compound; symmetry; theory; result
YNi2Cu3; P6/mmm; r²SCAN; "Vzz(Y) 8.57 ×10²¹ V/m²; η of the EFG at Y 0.00; Vzz(Ni) -0.78 ×10²¹ V/m²; η of the EFG at Ni 0.00; unsigned quadrupole coupling constant (QCC) of Ni 3.05 MHz; position of the highest-frequency peak in the nickel NQR spectrum 1.52 MHz"
Rb2TiBr5; Pmmm, orthorhombic; HSE06; maximum absolute site-projected moment within Ti spheres 0.86 μB
Y6Mg5Ge; Cmmm, orthorhombic; r²SCAN; ΔEf -0.23 eV atom⁻¹
MgNiPd4Ga2; P4/mmm; r²SCAN; "average net Bader charge per Mg atom 1.61 e; average net Bader charge per Ni atom 0.12 e; average net Bader charge per Pd atom -0.65 e; average net Bader charge per Ga atom 0.44 e"
Ca2Pd4Ga3Sn; P-4m2, tetragonal; r²SCAN; density of states at the Fermi level 0.47 per eV per atom
MnPdAuZn; I-4m2; r²SCAN; density of states at the Fermi level 0.30 per eV per atom
Li8YO6; R-3, rhombohedral; r²SCAN; "saturation magnetization 0.082 T; spin polarisation P(EF) -99 %"
NaInHfF6; P-31c, trigonal; r²SCAN shifted to the HSE06 gap; "threshold energy for direct absorption of 1 per micrometer 5.32 eV; calculated blueshift of the absorption onset from the bandgap 0.01 eV; threshold energy for direct absorption of 10 per micrometer 5.61 eV; coefficient of direct absorption for 589 nm light 0.00 per μm; η_max of an ideal 0.5 μm thick solar cell (direct transitions only) 0.0 %"